compound  space group  system  method  unit-cell parameter a [Å]  unit cell dimension c [Å]  mean separation between the doped site and its nearest neighbour (NN) [Å]  ΔV/V (per-atom volumes) [%]
sodium tetrasulfide  I-42d  P-on-S substitution (4-fold site), substituted fraction x = 1/16  PBE  9.714  12.05  2.034  1.423